First-principles data

1. Cu3Mg4Fe3Sb2O15 (P-62m, no. 189): r²SCAN+U gain of a spin spiral over the lowest collinear order 0.0 meV per magnetic atom, twist of the spin spiral 0 ° per nm, angle from collinear of the spiral's nearest spins that turn 0.00 °
2. SrCoN (P42/mmc, no. 131): DFT-r2SCAN largest atomic moment 1.44 μB, magnetisation 0.00 T, size of the spin polarisation at Fermi level 0.00 %, lead of parallel spins over the best other order -303 meV per magnetic atom